Calculated properties

According to DD-PBE0 on HSE06 geometries, Si on Ge's site next to Y on Ge's site in alpha-quartz GeO2 [P3121] (charge 0, spin 1/2, about C1 symmetry, nucleus: Ge with 4 O at 1.73 to 1.74 Å, 4.42 Å from the atom with the most spin) (remark: a lower, rearranged state exists; the isotropic part lacks core polarization) has an isotropic ⁷³Ge hyperfine coupling a of 0.69 MHz and an axial ⁷³Ge hyperfine coupling b (A∥ = a + 2b) of -0.02 MHz.

At the r2SCAN on HSE06 geometries level, a vacancy of Ge next to interstitial F in diamond-cubic Ge [Fd-3m] (at the measured lattice, charge -1, spin 1, about Cs symmetry, nucleus: Ge with 3 Ge at 2.45 to 2.50 Å and 1 F at 2.74 Å, with the most spin, mean of 2 alike) (remark: the ground state is unsure; probably depends on the cell's size; the isotropic part lacks core polarization) shows an isotropic ⁷³Ge hyperfine coupling a of -110 MHz and an axial ⁷³Ge hyperfine coupling b (A∥ = a + 2b) of -7.12 MHz.

According to DD-PBE0 on HSE06 geometries, substitutional cobalt on the silicon site (Co$_{\mathrm{Si}}$) in zincblende Si$_{0.5}$Ge$_{0.5}$ [F$\bar{4}$3m, No. 216] (an ordered alloy, charge -2, spin 3/2, about Td symmetry, nucleus: Ge with 4 Si at 2.39 to 2.41 Å, 6.05 Å from the atom with the most spin, mean of 12 alike) (remark: the isotropic part lacks core polarization) has an isotropic ⁷³Ge hyperfine coupling a of -2.71 MHz and an axial ⁷³Ge hyperfine coupling b (A∥ = a + 2b) of -0.27 MHz.